First-principles data

compound	symmetry	system	theory	result
Rb3K2CuAsP	R-3m	R-3m-type order, 0% pairs of dissimilar atoms	PET-MAD-S 1.6 (machine-learned potential)	energy relative to the R3m ordering 0.944 meV atom⁻¹
Na2IrF6	P-31m	-	PBEsol	volume 13 Å3/atom
Fe7Pt	Pmmm	using the Fe7Ni cell parameters	PBEsol	DOS within ~0.2 eV of E_F 1.081 states/eV per atom; DOS spin polarization near E_F 5.71 %; G_VRH 100.9 GPa; Young's modulus (Voigt–Reuss–Hill average) 267.5 GPa; max. atomic spin moment m_s 2.544 μB; Poisson's ratio (Voigt–Reuss–Hill average) 0.326
ScTiCu	P4/nmm	-	MGGAC	DOS within ~0.2 eV of E_F 1.222 states/eV per atom